LiScPaSe4 in Imma, No. 74
functional: HSE06
theoretical band gap: 1.74 eV